First-principles data

crystal; symmetry; functional; density of states within about 0.2 eV of the Fermi energy [states/eV per atom]; spin polarisation in the vicinity of the Fermi level [%]; maximum site-projected spin moment [μB]
Mn3PtCu2Sb3; P3m1; DFT-LDA; 0.427; -17.82; 4.079